First-principles data

MgGa in C2/m, uniaxially strained by +1.6% along [001] / BEEF-vdW / density of states N(E) averaged over approximately EF ± 0.2 eV: 0.402 states/eV per atom / average vF: 10.42 10⁵ m/s
Cu2ZnSi2 in C2/m / DFT (PBEsol) / density of states N(E) averaged over approximately EF ± 0.2 eV: 0.289 states/eV per atom
VGaO3 in R3c, in the AlGaO3 lattice / DFT (PBEsol) / density of states N(E) averaged over approximately EF ± 0.2 eV: 0.540 states/eV per atom / spin polarisation near the Fermi level: 100 % / largest single-site spin moment (m_max): 1.825 μ_B
HfNi4Cd in F-43m / r²SCAN+rVV10 / density of states N(E) averaged over approximately EF ± 0.2 eV: 0.671 states/eV per atom
Zr4GaSi in I422, at 3 GPa / r²SCAN+SOC / density of states N(E) averaged over approximately EF ± 0.2 eV: 0.683 states/eV per atom
Ir2Ni in P-3m1, +1.5% (11-20) biaxial strain / r²SCAN+rVV10 / density of states N(E) averaged over approximately EF ± 0.2 eV: 1.210 states/eV per atom / average vF: 4.159 10⁵ m/s / E_strain: 11.94 meV atom⁻¹ / half-trace of the in-plane stress tensor (compression negative): 9.556 GPa
Ti4CuAl in P4/mmm, -0.75% (110) biaxial strain / DFT (r2SCAN) / density of states N(E) averaged over approximately EF ± 0.2 eV: 0.802 states/eV per atom / E_strain: 1.135 meV atom⁻¹ / half-trace of the in-plane stress tensor (compression negative): -1.350 GPa
Zn2InSb2 in I4/mmm, +1.2% (110) biaxial strain / vdW-DF3-opt1 / density of states N(E) averaged over approximately EF ± 0.2 eV: 0.340 states/eV per atom / E_strain: 0.028 meV atom⁻¹ / half-trace of the in-plane stress tensor (compression negative): 0.314 GPa
CaLaSeS in P4mm / hybrid DFT (HSE06) / density of states N(E) averaged over approximately EF ± 0.2 eV: 0.264 states/eV per atom
Ir2Ag3 in R-3m / DFT (r2SCAN) / density of states N(E) averaged over approximately EF ± 0.2 eV: 0.871 states/eV per atom
Ag2CuS2 in P21/c, at 4 GPa / DFT (r2SCAN) / density of states N(E) averaged over approximately EF ± 0.2 eV: 0.372 states/eV per atom
1T-niobium disulfide, uniaxially strained by +1% along [11-20] / r²SCAN+D3(BJ) / density of states N(E) averaged over approximately EF ± 0.2 eV: 0.609 states/eV per atom / average vF: 4.488 10⁵ m/s / E_strain: 0.819 meV atom⁻¹ / uniaxial tensile stress (negative in compression): 1.468 GPa
Ba2Ag4InGe3 in P-4m2, on the lattice of Ba2Ag4InSn3 / DFT (PBEsol) / density of states N(E) averaged over approximately EF ± 0.2 eV: 0.534 states/eV per atom / polycrystalline shear modulus in the Voigt-Reuss-Hill approximation: 19.19 GPa / E_VRH: 48.55 GPa / C11: 64.70 GPa / C12: 10.63 GPa / C13: 26.37 GPa
V6C3B in R3, on the lattice of V6C3N / DFT (PBEsol) / density of states N(E) averaged over approximately EF ± 0.2 eV: 0.512 states/eV per atom
Ta3W2Mo4 in P-3m1 / hybrid DFT (HSE06) (remark: doubtful) / density of states N(E) averaged over approximately EF ± 0.2 eV: 0.350 states/eV per atom
Cr2PdTe6 in P-31m / OFR2 / density of states N(E) averaged over approximately EF ± 0.2 eV: 0.412 states/eV per atom / spin polarisation near the Fermi level: 29.26 % / largest single-site spin moment (m_max): 2.872 μ_B
TaCoNi2 in Amm2 / DFT (PBEsol) / density of states N(E) averaged over approximately EF ± 0.2 eV: 0.400 states/eV per atom
BaCdMnZn2As2O2 in I4mm / DFT (PBEsol) / density of states N(E) averaged over approximately EF ± 0.2 eV: 0.168 states/eV per atom / spin polarisation near the Fermi level: 25.31 % / largest single-site spin moment (m_max): 3.924 μ_B
cubic strontium molybdate(IV) in Pm-3m / rMS-RPBEl / density of states N(E) averaged over approximately EF ± 0.2 eV: 0.375 states/eV per atom
Cr3FeAl4 in P4/mmm / PBEsol+SOC (remark: not the ground state) / density of states N(E) averaged over approximately EF ± 0.2 eV: 0.735 states/eV per atom / largest single-site spin moment (m_max): 2.571 μ_B / maximum absolute local orbital moment: 0.033 μ_B
TaGeW2Si2 in Amm2 / DFT (PBEsol) / density of states N(E) averaged over approximately EF ± 0.2 eV: 0.577 states/eV per atom
MoMnFeZn in F-43m / DFT (PBEsol) / density of states N(E) averaged over approximately EF ± 0.2 eV: 0.924 states/eV per atom / average vF: 1.841 10⁵ m/s / spin polarisation near the Fermi level: -78.18 % / largest single-site spin moment (m_max): 0.707 μ_B
Nb6AlSn in Pm-3 / optB86b-vdW / density of states N(E) averaged over approximately EF ± 0.2 eV: 1.431 states/eV per atom
Sr4AuCd3 in Pmm2 / SCAN+rVV10 / density of states N(E) averaged over approximately EF ± 0.2 eV: 0.797 states/eV per atom
Hf2TlC in P63/mmc, +3% uniaxial strain along [0001] / rSCAN / density of states N(E) averaged over approximately EF ± 0.2 eV: 0.228 states/eV per atom
VCu3 in Pm-3m / DFT (PBEsol) / density of states N(E) averaged over approximately EF ± 0.2 eV: 0.689 states/eV per atom / average vF: 3.330 10⁵ m/s / spin polarisation near the Fermi level: -14.79 % / C11: 188.8 GPa / C12: 137.2 GPa / C44: 81.08 GPa
Sb2Au2Sn in P3m1 / DFT (PBEsol) / density of states N(E) averaged over approximately EF ± 0.2 eV: 0.481 states/eV per atom
Zr2WSi2 in P4/mbm / DFT (PBEsol) / density of states N(E) averaged over approximately EF ± 0.2 eV: 0.325 states/eV per atom
LaY2RhPd2Al3 in Amm2, -1.5% uniaxial strain along [001] / OFR2 / density of states N(E) averaged over approximately EF ± 0.2 eV: 0.674 states/eV per atom
WCo2Zn in P4/mmm / DFT (LDA) / density of states N(E) averaged over approximately EF ± 0.2 eV: 0.688 states/eV per atom / average vF: 4.169 10⁵ m/s
UCuSn in P63/mmc, +2% (0001) biaxial strain / PBEsol+SOC / density of states N(E) averaged over approximately EF ± 0.2 eV: 1.535 states/eV per atom / largest single-site spin moment (m_max): 2.199 μ_B / maximum absolute local orbital moment: 1.041 μ_B
SrBa2YTe4 in P2/m / BEEF-vdW / density of states N(E) averaged over approximately EF ± 0.2 eV: 0.340 states/eV per atom